At the DFT-PBE level, ThAs2O7 in Cmcm shows a V/N of 21 Å³/atom.
According to DFT-PBE, Sc2PtCu in Fm-3m has a mass density of 8.21 g/cm^3, a formation energy ΔE$_{cp}$ relative to the most competing phases of -29 meV/atom, a cohesive energy of 5.12 eV/atom and a N(E$_F$) of 0.66 per eV per atom.
According to DFT-r2SCAN, Li$_2$Cu$_2$O$_3$ in C2/m, No. 12 has a formation enthalpy of -1.3 eV/atom.
According to DFT-r2SCAN, MgPdAl$_2$ in Cmcm, No. 63 has a magnetic moment per atom of 0.0 Bohr magnetons per atom.
According to r2SCAN+U, MgCrMoO$_4$ in Imma, No. 74 has a calculated band-gap energy of 2.6 eV.
According to Slack's formula on r2SCAN's elastic constants, NaAl(CO$_3$)$_2$ in R$\bar{3}$, No. 148 has a phonon thermal conductivity at room temperature (Slack model) of 9.0 W m-1 K-1.
At the r2SCAN+U+rVV10 level, K$_2$LiFeCl$_6$ in P2$_1$/c, No. 14 shows a V/N of 23 Å³/atom.
At the r2SCAN+rVV10 level, CsRhF$_4$ in P4/mbm, No. 127 shows a V/N of 16 Å³/atom.